| Formula | Symmetry | Case | Method | Remark | Result |
|---|---|---|---|---|---|
| SiH2I2* → SiHI2* + H* on NiSi(111) (Ni/Si-terminated) with 1.9 nm⁻² of preadsorbed acetylacetonate | - | 1.54 nm² cell, acac: acetylacetonate | harmonic transition-state theory on RPBE//rev-vdW-DF2 | a lower path may have been missed; the saddle is mainly another motion than the bond's breaking; the reactant is unbound in this method, so this means little | log10 of the forward rate constant in s⁻¹ (200 °C) 9.3; log10 of the forward rate constant in s⁻¹ (300 °C) 9.8; log10 of the forward rate constant in s⁻¹ (400 °C) 10.2 |
| gas-phase reaction of TaBr5 with Al(N(CH3)2)3 giving Ta(N(CH3)2)Br4 and Al(N(CH3)2)2Br by ligand exchange | - | - | ωB97M-V//ωB97X-D3(BJ) | not checked against measurements | transition-state enthalpy at 298 K (relative to the separated reactants, singlet path, step 2 of 2) -103.4 kJ/mol |
| rutile GeO2 | P42/mnm | Ag on Ge's site, net spin 1 μB at charge 0 and 2 μB at charge -1 | r²SCAN | such barriers missed their lab check, and real ones can be far lower | classical capture barrier from the configuration-coordinate curves (electron capture at charge 0) 0.16 eV; Marcus capture barrier (electron capture at charge 0) 0.22 eV; Marcus capture barrier (hole capture at charge -1) 0.00 eV |
| a Si dangling bond (backed by two O and one Si) near the interface of SiO2 on Si0.75Ge0.25(110) strained to Si | - | 1.4 Å into the amorphous SiO2 from interface 1, total charge 0, reaction: Si-H + NH3 → Si-NH2 + H2 | r²SCAN | one path at one site in one model; an end point may not be fully relaxed; more than one step, with one saddle converged; only H's modes are counted, with one too many at the saddle; not checked against measurements | zero-point correction to the forward barrier (with hydrogen) -0.127 eV; zero-point correction to the forward barrier (with deuterium) -0.090 eV; zero-point correction to the reverse barrier (with hydrogen) 0.030 eV; zero-point correction to the reverse barrier (with deuterium) 0.021 eV; zero-point correction to the reaction energy (with hydrogen) -0.157 eV; zero-point correction to the reaction energy (with deuterium) -0.111 eV |
| MoCl4(ads) → MoCl3(ads) + Cl(ads) on Mo3Si(110) (Si termination, I precoverage 5.9 nm⁻²) | - | A = 1.35 nm² | RPBE//rev-vdW-DF2 | it binds differently on the clean surface | energy of the transition state less that on the clean surface, both relative to the gas 3.16 eV |
| rocksalt magnesia | - | V(Mg)–Na(Mg) complex, charge +1, spin 2, about C2v symmetry, nucleus: Na with 6 O at 2.21 to 2.25 Å, part of the defect, 2.25 Å from the atom with the most spin | DD-PBE0 on HSE06 geometries | - | quadrupole coupling eQVzz/h of ²³Na -2.41 MHz; net spin on the atom (in its Voronoi cell) -0.002 electrons |
| RuAl (ruthenium monoaluminide) | No. 221 | (311) surface plane, relaxed 1×1 slab with Ru and Al terminations, thickness 16.2 Å, interlayer spacing at the cut 0.45 Å, Ru-terminated side, Al at a depth of 1.12 Å from the outermost atom | r²SCAN | r2SCAN probably overstates the clean faces' magnetism | outward displacement from the bulk site -0.03 Å; lateral displacement from the bulk site 0.18 Å; Bader charge 1.84 e; shortest Al-Ru distance 2.503 Å; atomic magnetic moment 0.00 μB |
| beta-trisilicon tetranitride | - | Hf(Si)–C(Si) complex, spin-polarized, total moment 0 μB at charge state 0 and 1 μB at charge state -1 | HISS | such barriers missed their lab check, and real ones can be far lower | classical capture barrier from the configuration-coordinate curves (electron capture at charge 0) 1.75 eV; Marcus capture barrier (electron capture at charge 0) 0.76 eV; classical capture barrier from the configuration-coordinate curves (hole capture at charge -1) 1.55 eV; Marcus capture barrier (hole capture at charge -1) 2.26 eV |